Formula & System & Theory & Remark & Distance from the attacked Ta to the leaving O [Å] & Distance from the attacked Ta to the molecule's S [Å] & Distance from the molecule's S to the transferred H [Å] & Distance from the leaving O to the transferred H [Å] \\
\hline
a-Ta$_{2}$O$_{5}$ & reaction Ta-O + H2S → Ta-SH + H-O of one molecule with one Ta-O bond, pre-reaction complex at one 2.01 Å bond chosen for its low TS energy, attacked Ta coordinated by 5 O, leaving O by 3 Ta at 100° and 141° to that bond & r2SCAN+rVV10 & a learned potential made the glass & 2.05 & 2.69 & 1.35 & 2.49 \\